DFT results

* Sn₃SrBa₃Si (Amm2): r2SCAN with the coupling to phonons electronic heat capacity coefficient γ_el (r2SCAN functional) 6.41 mJ/(mol K²)
* Pd₂Mg₂Sr (I4/mmm): r2SCAN avg. imaginary dielectric constant from band-to-band transitions (800–2500 nm) 27.5, mean absorption cross section per unit volume of a small sphere in water at wavelengths from 700 to 1350 nm 4.8 μm² per μm³, mean absorption cross section per unit volume of a small sphere in water at wavelengths from 400 to 700 nm 28.7 μm² per μm³
* AgLiSb (F4̄3m): r2SCAN ΔE_f -0.24 eV atom⁻¹
* Ir₄RhFe (Pmmm): r2SCAN magnetization M 0.42 Bohr magnetons per atom
* hexagonal Ag2O (P-3m1): r2SCAN+rVV10 (remark: the magnetic order is undecided) magnetization M 0.12 Bohr magnetons per atom
* NbOBrCl (C2): vdW-DF-cx magnetization M 0.00 Bohr magnetons per atom
* arsenic trioxide (Pc): r2SCAN+rVV10 ρ_calc 4.08 g/cc, formation energy with respect to competing phases 13 meV/atom, cohesion energy 4.22 eV atom⁻¹; vs observed: As2O3 (octahedral, Fd-3m): density 3.85 g/cm³ (single crystal); As2O3 (phase not stated): cohesive energy 4.16 eV per atom (heats of formation)
* W₂HfB₄ (Immm), wavelength: 450, thickness: 10: PBEsol solar absorptance of a flat surface 37 %, light transmittance τ_v of a layer of thickness 10 nm under daylight illumination 19 %, hyperbolic bandwidth 0.00 eV, polarised reflectance contrast ΔR at 450 nm 11 points